Simulation summary

According to MACE-MPA-0+D3(BJ) (machine-learned potential), the point defect O_i^× in hexagonal LaPO4 (pure-element reservoirs, 36-atom supercell) has a formation enthalpy of 1.4 eV.